When Na (Im-3m) is measured, the bulk modulus is 6.8 GPa (300 K). Calculations on Na [I4/mmm] with GGA-PBEsol yield a K0 of 8 GPa.